LAK gives neutral V_{Zr} in reidite (ZrSiO4) [I4_1/a] (24-atom cell) a total magnetic moment per cell of 4 μ_B and a largest atomic spin magnetic moment of 0.886 μ_B.
LDA predicts that a neutral Na interstitial in Na4SeSO8 [F222] (28-atom cell) has a total magnetic moment per cell of 1 μ_B and a largest atomic spin magnetic moment of 0.290 μ_B.
WC gives P_{S} (site 4 of 4) in MgCd2S2Se [P3m1] (6.25% P) (remark: doubtful: the moment doesn't fit the electron count, so bands are partly filled on this k-mesh) a total magnetic moment per cell of 0.796 μ_B and a largest atomic spin magnetic moment of 0.402 μ_B.
HSE03 gives Cu substituting for Sn in alpha-SnO [P4/nmm] (1 in 16) a total magnetic moment per cell of 1 μ_B and a largest atomic spin magnetic moment of 0.712 μ_B.